Compound; Symmetry; Case; Theory; Remark; Result; experiment
tetragonal Cu2MgO4; I4_1/a; -; WC; -; hole effective mass (harmonic mean over directions) 2.806 mₑ; -
rhombohedral ZrTiO4; R-3m; -; LAK; -; hole effective mass (harmonic mean over directions) 0.736 mₑ; -
cubic PbCsF3; Pm-3m; -; GGA-PBEsol; -; hole effective mass (harmonic mean over directions) 0.324 mₑ; -
cubic TiSr2GeO6; Fm-3m; -; vdW-DF2; doubtful; hole effective mass (harmonic mean over directions) 1.127 mₑ; -
tetragonal Ti2BaCaO6; P4/mmm; on the lattice of CaPbTi2O6; PBEsol+U; doubtful; hole effective mass (harmonic mean over directions) 1.112 mₑ; -
monoclinic PbSi2N4; Cc; -; GFN1-xTB (tight binding); doubtful; hole effective mass (harmonic mean over directions) 3.245 mₑ; -
trigonal InYN2; P-3m1; at 8 GPa; GGA-PBEsol; -; hole effective mass (harmonic mean over directions) 0.418 mₑ; -
trigonal Mg4GeSiO8; P3m1; -1.6% uniaxial strain along [0001]; r²SCAN; -; "hole effective mass (harmonic mean over directions) 3.575 mₑ; strain energy E_s 2.908 meV atom⁻¹; σ (uniaxial, tension positive) -5.185 GPa"; -
tetragonal TaLaO4; P-4m2; -; GGA-PBEsol; -; hole effective mass (harmonic mean over directions) 9.305 mₑ; -
orthorhombic Ta2O5; Pmmn; -1% uniaxial strain along [001]; GGA-PBEsol; -; hole effective mass (harmonic mean over directions) 2.154 mₑ; -
Na2SO4-V; -; -; PBE+D3(BJ); doubtful; hole effective mass (harmonic mean over directions) 4.079 mₑ; -
Ga6AlN7; C2/m; +1% biaxial strain in the (100) plane, other dimensions held; GGA-PBE; doubtful; hole effective mass (harmonic mean over directions) 0.746 mₑ; -
monoclinic Bi2Sb4SeTe8; Cm; +4.5% biaxial strain in the (100) plane, other dimensions held; PBE+D3(BJ); doubtful: the gap is so narrow that the bands may be inverted; hole effective mass (harmonic mean over directions) 0.218 mₑ; -
monoclinic Ga4SeS3; Pm; -; GGA-PBE; doubtful: it relaxed to a cell whose proportions differ from the given one's by over 8%; hole effective mass (harmonic mean over directions) 0.747 mₑ; -
alpha-Si3N4; -; +0.8% biaxial strain in the (11-20) plane; GFN1-xTB (tight binding); doubtful; hole effective mass (harmonic mean over directions) 2.407 mₑ; -
tetragonal ScYN2; P4/mmm; -; rSCAN; -; hole effective mass (harmonic mean over directions) 0.366 mₑ; -
monoclinic AlIn4SbAs4; Cm; -; r²SCAN; -; hole effective mass (harmonic mean over directions) 0.074 mₑ; -
ScNbO4; P-4m2; -; GGA-PBEsol; -; hole effective mass (harmonic mean over directions) 1.253 mₑ; -
orthorhombic Hf2CaO5; Cmcm; -; r²SCAN; doubtful; hole effective mass (harmonic mean over directions) 1.623 mₑ; -
tetragonal GeSiC2; P-4m2; -; GGA-PBE; -; hole effective mass (harmonic mean over directions) 0.410 mₑ; -
GaAs; -; -; LDA; -; hole effective mass (harmonic mean over directions) 0.076 mₑ; hole mass 0.48 m_e
thortveitite-type In2Si2O7; -; at 6 GPa; rSCAN; doubtful; hole effective mass (harmonic mean over directions) 2.194 mₑ; -
monoclinic MnSe2O6; P2_1/c; -; r²SCAN; doubtful; hole effective mass (harmonic mean over directions) 2.899 mₑ; -
AuAlSe2; Pmn21; -; r²SCAN+D3(BJ); -; hole effective mass (harmonic mean over directions) 0.324 mₑ; -
tetragonal TiPbO3; -; +1.5% biaxial strain in the (001) plane, other dimensions held; revTPSS; -; hole effective mass (harmonic mean over directions) 0.502 mₑ; -
monoclinic ZrCl4; P2/c; +1.2% shear strain between [001] and [010]; LDA; doubtful; hole effective mass (harmonic mean over directions) 1.415 mₑ; -
monoclinic Si5GeN8; Pm; +1.2% uniaxial strain along [010]; LDA; -; hole effective mass (harmonic mean over directions) 1.002 mₑ; -
calcite LuBO3; R-3c; -; GGA-PBEsol; -; hole effective mass (harmonic mean over directions) 1.258 mₑ; -
rhombohedral Zn2PbI6; R3m; -; LDA; -; hole effective mass (harmonic mean over directions) 0.784 mₑ; -
Al2B3N3P2; Cm; at 5 GPa; LAK; -; hole effective mass (harmonic mean over directions) 0.445 mₑ; -
trigonal ScGe2SbTe5; P3m1; +1% biaxial strain in the (0001) plane, other dimensions held; GGA-PBE; -; hole effective mass (harmonic mean over directions) 0.147 mₑ; -
Bi2PbSnO6; R-3; -; LAK; doubtful; hole effective mass (harmonic mean over directions) 1.196 mₑ; -